DFT results

When a primary knock-on antimony atom in diantimony tritelluride (tetradymite structure, bonded to 6 Te, 140-atom cell at 0 K, at r2SCAN+rVV10's lattice, kicked along [-1 0.13 0.87 0.07], 18° from pointing at a bonded neighbour, on a line that passes 0.9 Å from the Te atom 2.8 Å ahead) is calculated with r2SCAN molecular dynamics, the greatest kinetic energy of any other atom (after a recoil of 24.8 eV) is 15.8 eV, the greatest kinetic energy of any other atom (after a recoil of 29.7 eV) is 18.8 eV, the greatest kinetic energy of any other atom (after a recoil of 32.6 eV) is 20.4 eV and the greatest kinetic energy of any other atom (after a recoil of 35.7 eV) is 22.2 eV.